DFT results

crystal	symmetry	functional	thermal expansion along c at 300 K by a learned potential [10⁻⁶/K]
ZnMoO4	Fd-3m	a learned potential, quasi-harmonic to first order, on a structure that the potential relaxed and DFT didn't	-1.5
CaCo2O4	Pmmn	a learned potential, quasi-harmonic to first order, on a structure that the potential relaxed and DFT didn't	5.1
Sm2WSiO8	I-4m2	a learned potential, quasi-harmonic to first order, on a structure that the potential relaxed and DFT didn't	7.7
Cr2WO6	P-31m	a learned potential, quasi-harmonic to first order, on a structure that the potential relaxed and DFT didn't	5.2
GdNiZnGa3	Cmcm	a learned potential, quasi-harmonic to first order, on a structure that the potential relaxed and DFT didn't	15.8
Cs2La3SbTe4	R-3m	a learned potential, quasi-harmonic to first order, on a structure that the potential relaxed and DFT didn't	16.8
ThBi2	P4/nmm	PET-OMat, quasi-harmonic to first order, on a structure that the potential relaxed and DFT didn't	-1.3
LaCrTeO6	P-31c	a learned potential, quasi-harmonic to first order, on a structure that the potential relaxed and DFT didn't	1.6
Cr2ReO6	P4_2/mnm	PET-OMat, quasi-harmonic to first order, on a structure that the potential relaxed and DFT didn't	0.2
LiSiBO4	I-4	PET-MAD, quasi-harmonic to first order, on a structure that the potential relaxed and DFT didn't	-2.4
Ba2VSi2O7Br	P4bm	a learned potential, quasi-harmonic to first order, on a structure that the potential relaxed and DFT didn't	16.8
NaIn5Se5S3	R3m	a learned potential, quasi-harmonic to first order, on a structure that the potential relaxed and DFT didn't	7.7
GdMgAg2	Fm-3m	a learned potential, quasi-harmonic to first order, on a structure that the potential relaxed and DFT didn't	15.1
Ca4FeO5	R-3m	a learned potential, quasi-harmonic to first order, on a structure that the potential relaxed and DFT didn't	14.3
KSi2N3	Cmc2_1	a learned potential, quasi-harmonic to first order, on a structure that the potential relaxed and DFT didn't	3.8
CaCo2B2	I4/mmm	a learned potential, quasi-harmonic to first order, on a structure that the potential relaxed and DFT didn't	13.4